crystal, case, functional, remark, result
pristine rutile TiO2(110), "surface Ti atom (bonded to 5 O, and to O of the adsorbate; 1.0 Å below the adsorbate-free surface's top heavy atom) beside the adsorbed product of the step MeOH → OMe* + H* (MeOH dissociates at a bond to H), at a coverage of 0.87/nm²", r²SCAN on r²SCAN+rVV10 geometries, "the product may have lower forms; less sure, as electrons probably drifted into a level that the hole pulls down", "Bader charge on core-ionised Ti, counting the hole's positive charge 2.10 e"
bare TiN(100), "surface Ti atom (bonded to 5 N, and to N of the adsorbate; level with the adsorbate-free surface's top heavy atom; one of 2 alike) beside the adsorbed product of the step Zr(NMe2)4 → Zr(NMe2)3* + NMe2*, coverage 0.86 per nm²", r²SCAN on r²SCAN+rVV10 geometries, the program warned about the relaxation's electronic state; the product may have lower forms, "net Bader charge of the titanium atom in the ground state 1.80 e; Bader charge on core-ionised Ti, counting the hole's positive charge 1.43 e; CLS_max − CLS_min for Ti 2p3/2 over like atoms (initial state) 0.06 eV"